Computed values

| Formula | Space group | System | Functional | Remark | Result |
|---|---|---|---|---|---|
| VNb2TaO8 | P2/m | - | PBE | doubtful | density of states within about 0.4 eV of the Fermi level 0.575 states/eV per atom; spin polarisation near the Fermi level 33.97 % |
| Ti2TaMoSe8 | Pmm2 | - | LDA | - | density of states within about 0.4 eV of the Fermi level 0.534 states/eV per atom |
| elemental selenium (Se) | #51 | - | r2SCAN+D3(BJ) | - | density of states within about 0.4 eV of the Fermi level 0.481 states/eV per atom |
| Cu6STe5 | #25 | +1% biaxial strain in the (001) plane | r²SCAN | - | density of states within about 0.4 eV of the Fermi level 0.486 states/eV per atom |
| Fe3Mn6GeSi2 | #164 | -2.25% biaxial strain in the (0001) plane, other dimensions held | LAK | - | density of states within about 0.4 eV of the Fermi level 0.555 states/eV per atom; spin polarisation near the Fermi level -12.84 %; largest spin moment on one atom 2.640 μB |
| W3MoGeSi7 | Imm2 | - | PBE+rVV10L | - | density of states within about 0.4 eV of the Fermi level 0.137 states/eV per atom |
| YTiZr2 | #156 | - | r²SCAN | - | density of states within about 0.4 eV of the Fermi level 1.155 states/eV per atom |
| Ta3CN2 | #187 | - | PBEsol | - | density of states within about 0.4 eV of the Fermi level 0.361 states/eV per atom; energy relative to the P-3m1 order -15.95 meV/atom |
| PtNi2 | #139 | - | PBE | - | density of states within about 0.4 eV of the Fermi level 1.429 states/eV per atom; spin polarisation near the Fermi level -48.68 %; largest spin moment on one atom 0.683 μB |
| VSnTe4 | #156 | spins alternating (0001) planes | LDA | - | density of states within about 0.4 eV of the Fermi level 0.775 states/eV per atom; largest spin moment on one atom 1.623 μB |
| HfZrNb2O8 | #3 | - | r²SCAN | - | density of states within about 0.4 eV of the Fermi level 0.449 states/eV per atom |
| NbW3S2Se6 | P3m1 | - | rev-vdW-DF2 | - | density of states within about 0.4 eV of the Fermi level 0.248 states/eV per atom |
| AlP2N3 | C2/m | +1% biaxial strain in the (001) plane, other dimensions held | vdW-DF-C09 | - | density of states within about 0.4 eV of the Fermi level 0.153 states/eV per atom |
| TaVO4 | #14 | on the lattice of TaNbO4 | PBEsol | - | density of states within about 0.4 eV of the Fermi level 0.376 states/eV per atom; spin polarisation near the Fermi level 88.63 % |
| NiCo2Se4 | #227 | - | PBEsol | - | density of states within about 0.4 eV of the Fermi level 0.498 states/eV per atom |
| PdCu7In4 | #164 | - | WC | - | density of states within about 0.4 eV of the Fermi level 0.228 states/eV per atom |
| Ti2TaC2Si | #186 | +0.75% biaxial strain in the (0001) plane | PBE | - | density of states within about 0.4 eV of the Fermi level 0.324 states/eV per atom; mean in-plane stress, positive in tension 2.334 GPa |
| Na5LiSe6 | #189 | at 4.5 GPa | PBEsol | doubtful: the k-mesh, or the interpolation on it, may be too coarse | density of states within about 0.4 eV of the Fermi level 0.309 states/eV per atom |
| Ta4S3Se5 | Pm | -1% biaxial strain in the (001) plane | PBE+D3(BJ) | doubtful | density of states within about 0.4 eV of the Fermi level 0.628 states/eV per atom |
| Be12Pt | I4/mmm | +0.75% uniaxial strain along [001] | AM05 | - | density of states within about 0.4 eV of the Fermi level 0.149 states/eV per atom; energy relative to the unstrained cell 0.463 meV/atom; uniaxial stress, positive in tension 2.390 GPa |
| NbReMo2S8 | #187 | - | GFN1-xTB (tight binding) | doubtful: it relaxed to a cell whose proportions differ from the given one's by over 8% | density of states within about 0.4 eV of the Fermi level 0.410 states/eV per atom |
| Mo4Cr4CN7 | P3m1 | - | LDA | doubtful | density of states within about 0.4 eV of the Fermi level 0.579 states/eV per atom |
| Nb3WS8 | #65 | at 6 GPa | PBEsol | - | density of states within about 0.4 eV of the Fermi level 0.535 states/eV per atom |
| Fe3P2O10 | #12 | +2% uniaxial strain along [100], other dimensions held | BLYP | - | density of states within about 0.4 eV of the Fermi level 0.304 states/eV per atom; spin polarisation near the Fermi level -33.94 %; largest spin moment on one atom 3.846 μB |